compound & system & theory & remark & log10(θ) at adsorption-desorption equilibrium for the intact molecule, 250 °C, reactions ignored \\
\hline
amorphous SiO2 with 4.1 OH per nm² & dichlorobis(cyclopentadienyl)hafnium adsorbed on a full inhibitor layer of (dimethylamino)trimethylsilane (bound by SiMe3(NMe2) + H* → SiC3H9* + C2H7N; 2.8 per nm²), 1.45 nm² cell, gas at 10 Pa & transition-state theory on ωB97M-V//r2SCAN+rVV10 & not checked against measurements; one patch of a glass that a learned potential made; the slab has a lower form; with estimated vibrations & -7.3 \\